Calculations on Au replacing Ba (Au_Ba) in rhombohedral barium titanate with r2SCAN meta-GGA yield a nearest-neighbour Au–O distance, charge state +3 of 1.97 angstrom, an Au displacement from the ideal lattice site, charge state +3 of 0.96 angstrom, a nearest-neighbour Au–O distance, charge state +2 of 2.09 angstrom, an Au displacement from the ideal lattice site, charge state +2 of 0.92 angstrom, a nearest-neighbour Au–O distance, charge state +1 of 2.02 angstrom and an Au displacement from the ideal lattice site, charge state +1 of 1.38 angstrom.